DFT results

WSi2 (space group I4/mmm) (C11b phase, under uniaxial tensile stress along [100]) was studied in DFT (r2SCAN), where its bond length d of the most stretched Si–Si pair at a tensile strain of 12.5% equals 2.732 Å.